Sc5GeTe4 [I4/m]; r2SCAN+rVV10; bulk modulus: 69 GPa
junction between AlxGa1−xSb (x = 0.6875) and CdSe, (110) orientation, at the in-plane lattice constant of GaSb; HSE06 + SOC; hole barrier from the first layer into the second: 1.32 eV; calculated first layer's gap: 1.32 eV; calculated second layer's gap: 1.39 eV
Ti2N (110) covered by NiAl (110); r2SCAN+rVV10; work of separation: 2.90 J/m²; work of adhesion (at most twice the metal's surface energy): 2.90 J/m²; spacing: 1.76 Å
F-43m GaSb (110) covered by F-43m GaP (110); r2SCAN+rVV10; work of separation: 0.750 J/m²; shortest distance across: 2.39 Å; interface dipole: 0.403 eV
Fm-3m SrO (100) covered by Fm-3m Rh (100); r2SCAN+rVV10 (remark: this method failed a lab check: work of separation); work of separation: 1.35 J/m²
P41212 TeO2 (101) grown on P63/mmc WSe2 (0001); r2SCAN+rVV10 with HSE06 band edges; valence offset (film less substrate): -1.90 eV; conduction offset (film less substrate): 0.807 eV
Ta2Ni9Cu [P4/mmm]; r2SCAN; bulk modulus: 228 GPa
Fm-3m SrO (100) grown on Fd-3m Ge (100); r2SCAN+rVV10 with HSE06 band edges; valence offset (film less substrate): -2.44 eV; conduction offset (film less substrate): 1.66 eV